PBE predicts that Nd2Co2Zn3Sn intermetallic (Cmcm) (remark: 4f levels left out) has a theoretical gap between occupied and unoccupied bands at the sampled k-points (may overestimate the band gap, reported as 0 below 0.1 eV) of 0.00 eV. PBE predicts that the molybdenum nickel boride Mo2NiB (I-4) has a theoretical gap between occupied and unoccupied bands at the sampled k-points (may overestimate the band gap, reported as 0 below 0.1 eV) of 0.00 eV. PBE gives the scandium vanadium rhodium silicide Sc2VRhSi3 (Pnma) a theoretical gap between occupied and unoccupied bands at the sampled k-points (may overestimate the band gap, reported as 0 below 0.1 eV) of 0.00 eV. r2SCAN gives the potassium lanthanum vanadium oxide K2La2V3O10 (I4/mmm) a theoretical gap between occupied and unoccupied bands at the sampled k-points (may overestimate the band gap, reported as 0 below 0.1 eV) of 0.00 eV. PBE+U gives the strontium thallium vanadium fluoride SrTlV2F11 (I4/m) a theoretical gap between occupied and unoccupied bands at the sampled k-points (may overestimate the band gap, reported as 0 below 0.1 eV) of 1.88 eV. PBE predicts that Sc3Co6Ga5 (Pmmn) has a theoretical gap between occupied and unoccupied bands at the sampled k-points (may overestimate the band gap, reported as 0 below 0.1 eV) of 0.00 eV. r2SCAN gives Li2CrMn2O7 (P-1) a theoretical gap between occupied and unoccupied bands at the sampled k-points (may overestimate the band gap, reported as 0 below 0.1 eV) of 0.84 eV. PBE gives Hf2VNi7 intermetallic (P-1) a theoretical gap between occupied and unoccupied bands at the sampled k-points (may overestimate the band gap, reported as 0 below 0.1 eV) of 0.00 eV. r2SCAN predicts that the lithium manganese nickel oxide Li3Mn2Ni2O8 (P-1) has a theoretical gap between occupied and unoccupied bands at the sampled k-points (may overestimate the band gap, reported as 0 below 0.1 eV) of 0.00 eV. PBE+U predicts that the cadmium chromium vanadium oxide CdCrV3O10 (C2/m) has a theoretical gap between occupied and unoccupied bands at the sampled k-points (may overestimate the band gap, reported as 0 below 0.1 eV) of 1.45 eV. PBE gives the titanium manganese gallium silicide Ti2MnGaSi3 (Cmcm) a theoretical gap between occupied and unoccupied bands at the sampled k-points (may overestimate the band gap, reported as 0 below 0.1 eV) of 0.00 eV. PBE predicts that Co21B6Ge2 (Fm-3m) has a theoretical gap between occupied and unoccupied bands at the sampled k-points (may overestimate the band gap, reported as 0 below 0.1 eV) of 0.00 eV. PBE+U predicts that the gadolinium thallium telluride GdTl9Te6 (I4/m) has a theoretical gap between occupied and unoccupied bands at the sampled k-points (may overestimate the band gap, reported as 0 below 0.1 eV) of 0.62 eV. PBE+U gives Ba2MnZn2F10 (C2/m) a theoretical gap between occupied and unoccupied bands at the sampled k-points (may overestimate the band gap, reported as 0 below 0.1 eV) of 3.60 eV. PBE predicts that V6BC3 (P-3m1) has a theoretical gap between occupied and unoccupied bands at the sampled k-points (may overestimate the band gap, reported as 0 below 0.1 eV) of 0.00 eV. PBE gives the barium nickel germanide Ba2NiGe3 (Fddd) a theoretical gap between occupied and unoccupied bands at the sampled k-points (may overestimate the band gap, reported as 0 below 0.1 eV) of 0.00 eV.